LDA run on CaCu₂GeSe₄ (I4̄2m, no. 121) finished: harmonic average of the effective mass of holes over crystal directions = 0.688 m0
r2SCAN run on La₂Pt₃Sn (P6₃/mmc, no. 194), neutral Pt vacancy (V(Pt)) (next to 3 Pt), supercell of 36 atoms finished: average nearest-neighbor outward relaxation at the defect site = -0.221 Å, largest displacement magnitude among host-lattice atoms = 0.223 Å
HSE06+D3(BJ) run on NbMoS₃Se (Pm, no. 6), atomically thin sheet, 1L (remark: doubtful) finished: WF = 6.04 eV
r2SCAN+D3(BJ)-ATM run on BaRhIrSn₂ (I4̄m2, no. 119), Ba-site Sr (Sr(Ba)), 1 of 5 replaced finished: density of electronic states g(E) within roughly 0.4 eV on either side of the Fermi level = 0.406 states/eV per atom
SOGGA run on Pd₂Ag₇ (P6̄2m, no. 189), Ag-site Li (Li(Ag)) (13-fold site), 1 of 21 replaced (remark: doubtful: it includes the strain energy of another functional's geometry) finished: substitutional energy = -0.49 eV
HSE06 run on Cs4AuBr3 (Cmmm), neutral Au vacancy, 32-atom cell finished: average nearest-neighbor outward relaxation at the defect site = 0.017 Å, largest displacement magnitude among host-lattice atoms = 0.022 Å
r2SCANh run on caesium hexafluorogermanate (Fm3̄m, no. 225) finished: computed widest band gap in the vicinity of the Fermi level = 8.363 eV, computed occupied-unoccupied gap = 8.363 eV
mBEEF run on Mg₂In₉Bi (P4/mmm, no. 123), Mg-site Ca (Ca(Mg)), 1 of 4 replaced (remark: doubtful: it includes the strain energy of another functional's geometry) finished: substitutional energy = -1.20 eV
MACE-MPA-0 (machine-learned potential) run on MoRu4Al3 (I4/mmm) (remark: without LO-TO splitting) finished: highest-frequency Γ mode without LO–TO splitting = 335 cm-1
rVV10 run on Ta₂W₂S₇Se (Cm, no. 8), S-site As (As(S)) (site 7 of 7), 1 of 21 replaced finished: density of electronic states g(E) within roughly 0.4 eV on either side of the Fermi level = 0.384 states/eV per atom
BEEF-vdW run on HfTi₃Ni₃Si₅ (Pm, no. 6) finished: density of electronic states g(E) within roughly 0.4 eV on either side of the Fermi level = 0.679 states/eV per atom
r2SCAN run on Ta₆VMo₅C₂N₆ (P4mm, no. 99), intermediate defect pair finished: density of electronic states g(E) within roughly 0.4 eV on either side of the Fermi level = 0.429 states/eV per atom, E_int of the pair (< 0 for attraction) = -0.129 eV
MACE-MPA-0 (machine-learned potential) run on Ta3W2Mo2P7 (P3m1), neutral B interstitial, 42-atom cell, from the pure elements finished: formation enthalpy = 0.63 eV
r2SCAN run on cassiterite (tin(IV) oxide), Sn-site Na (Na(Sn)), 6.25% Na-doped finished: computed occupied-unoccupied gap = 0.000 eV
PBEsol run on MgZnGa₂Al₂O₈ (Imm2, no. 44) finished: aggregate shear-wave velocity VS = 4.304 km s⁻¹, elastic Debye temperature θD = 664.6 K
r2SCAN+rVV10 run on Ti₆RhCu (Fmmm, no. 69), Cu-site Ag (Ag(Cu)), 1 of 4 replaced (remark: doubtful: it includes the strain energy of another functional's geometry) finished: substitutional energy = 0.52 eV